We ran r2SCAN+rVV10 on a surface F atom (bonded to 3 Zr; 1.5 Å below the surface's top heavy atom; one of 3 alike) of monoclinic ZrO2(-111) fluorinated to 18.0 F atoms/nm² (remark: the surface is metastable, as it has a lower form) and found that its shortest F–Zr bond length is 2.07 angstrom and its max. F-Zr bond distance is 2.41 angstrom.